First-principles data

formula & space group & functional & average distance between Y and its 7 nearest neighbours [angstrom] \\
\hline
lanthanum yttrium oxide & P2$_1$/m, #11 & PBE & 2.398 \\
LaY$_2$AlO$_6$ & Cmc2$_1$, #36 & r2SCAN & 2.380 \\